Crystal	Space group	Theory	Cell volume per atom [Å3/atom]
Be$_{2}$MgS$_{3}$	Cc, #9	PBEsol	16.6